{"compound": "Al4Cu2Co", "space_group": "No. 12", "system": "+3% biaxial strain in the (001) plane", "method": "HISS", "computed band gap [eV]": 0.00}
{"compound": "Sr6Pt2Au", "space_group": "P-31m", "system": "+2.4% biaxial strain in the (0001) plane, other dimensions held", "method": "DFT (r2SCAN)", "remark": "doubtful: the k-mesh, or the interpolation on it, may be too coarse", "density of states within about 0.2 eV of the Fermi level [states/eV per atom]": 0.523}
{"compound": "germanium(IV) bromide", "space_group": "No. 121", "system": "at 4.5 GPa", "method": "DFT-LDA", "computed band gap [eV]": 2.31}
{"compound": "CuAu-type GaInP2", "system": "+1.2% biaxial strain in the (001) plane", "experiment": "unstrained Ga0.5In0.5P (alloy, F-43m): band gap = 1.9 eV (298 K, direct, random alloy (disordered Ga/In))", "method": "PBEsol+D3(BJ)", "computed band gap [eV]": 0.91}